ZrNiCuSi2 [I-4m2] was studied in r2SCAN+rVV10, where its density of states within about 0.2 eV of the Fermi level equals 0.261 states/eV per atom.

TaMo [Fd-3m] was studied in SCAN, where its density of states within about 0.2 eV of the Fermi level equals 0.696 states/eV per atom and its mean Fermi velocity equals 6.944 10⁵ m/s.

Within DFT-PBEsol, Ti3Mo3Al2 [Pmm2] (on the lattice of W3Mo3Al2) is found to have a density of states within about 0.2 eV of the Fermi level of 1.290 states/eV per atom.

Within LAK, SrMg2Sn2 [I4/mmm] (+2.4% uniaxial strain along [110]) is found to have a density of states within about 0.2 eV of the Fermi level of 0.283 states/eV per atom, an energy relative to the unstrained cell of 2.004 meV/atom and a uniaxial stress, positive in tension of 0.950 GPa.